DFT results

Cs2USbS6 (space group #166); r2SCAN+rVV10; theoretical electronic band gap 0.7 eV